Computed values

compound & symmetry & case & functional & remark & calculated E$_{gap}$ [eV] \\
\hline
Pt$_5$Ni$_2$ & I4/mmm & [110] axis strained uniaxially by +1.5% & AM05 & - & 0.0 \\
Ag$_2$HgSiS$_3$Se & Cm & - & DFT-HSE06 & - & 1.4 \\
C$_8$H$_{10}$N$_2$O$_3$ & Cc & under 4 GPa pressure & r2SCAN+D3(BJ) & - & 2.5 \\
double perovskite Ba2MoNiO6 & Fm-3m & - & DFT-r2SCAN & not the ground state & 2.1 \\
C$_{10}$H$_{22}$MgN$_4$O$_{16}$P$_4$ & P$\bar{1}$ & under 2 GPa pressure & r2SCANh & - & 5.5 \\
Ba2MgSe2F2 & P-4m2 & - & HSE12 & - & 4.0 \\
Mn$_3$WO$_6$ & R$\bar{3}$ & uniaxial strain ∥ [11$\bar{2}$0]: -1.5%, transverse dimensions constant & DFT-r2SCAN & not the ground state & 1.1 \\
Co3Cu2AgSb6 & R-3 & on the lattice of Co3AgPd2Sb6 & DFT-HSE06 & - & 0.0 \\